## V_O near the a-ZrO2/a-SiO2 interface, 1.3 Å into the amorphous ZrO2 from interface 2, at a site bonded to 3 Zr
DFT-HSE06 results
remark: one site in one model; this method missed its lab check
isotropic Zr-91 hyperfine coupling constant of the atom with the largest spin density, charge state +1: -24.9 MHz

## H_i near the a-ZrO2/a-Al2O3 interface, 0.3 Å into the amorphous Al2O3 from interface 2, bonded to 1 O at charge +1, bonded to 2 Zr at charge -1
DFT-HSE06 results
remark: one site in one model; the H stays a proton, with its electrons on the stack's own atoms; this method missed its lab check
isotropic Zr-91 hyperfine coupling constant of the atom with the largest spin density, charge state 0: -31.9 MHz